| Compound | Case | Theory | Remark | Result |
|---|---|---|---|---|
| clean Mo(110) surface | Cl atom (bonded to 3 Mo of the surface; one of 2 alike) of reacted SiH2Cl2 (split into SiH2 (on Mo) and 2 × Cl (on Mo)), surface concentration Γ = 0.89 nm⁻² | RPBE ΔSCF on r2SCAN+rVV10 geometries | its lab check passed, but had no case like this; other products may be lower | Cl 2p3/2 binding energy (referenced to the Fermi level, calibrated to one measured line) 199.38 eV |
| a-SiO2 (4.1 OH/nm²) | Cl atom (in a molecule with no bond to the surface; bonded to Si; one of 6 alike) of intact adsorbed Si2Cl6, surface concentration Γ = 0.69 nm⁻² | PBEsol ΔSCF on r2SCAN+rVV10 geometries | its lab check passed, but had no case like this; one small patch, and a learned potential made the glass; the surface is metastable, as it has a lower form | Cl 2p3/2 XPS peak position on a binding-energy scale zeroed at the adsorbate-free surface's vacuum level and calibrated with one measured line 205.77 eV |
| bare amorphous InGaZnO4 | Cl atom (bonded to Zr) of intact adsorbed ZrCl4, coverage 0.86 per nm² | r2SCAN ΔSCF on r2SCAN+rVV10 geometries | its lab check passed, but had no case like this; one small patch, and a learned potential made the glass | Cl 2p3/2 XPS peak position on a binding-energy scale zeroed at the adsorbate-free surface's vacuum level and calibrated with one measured line 204.23 eV |
| Si(100)-(2×1):Cl with Cl–Si–Si–Cl dimers | surface Cl atom (bonded to Hf of the adsorbate; 2.6 Å above the adsorbate-free surface's top heavy atom) beside reacted HfCp2Me2 (split into C11H13ClHf (with Cl from the slab, with no bond to the surface) and CH3 (on Si)), surface concentration Γ = 0.85 nm⁻² | HSE06 ΔSCF on r2SCAN+rVV10 geometries | its lab check passed, but had no case like this; other products may be lower | Cl 2p3/2 XPS peak position on a binding-energy scale zeroed at the adsorbate-free surface's vacuum level and calibrated with one measured line 203.38 eV |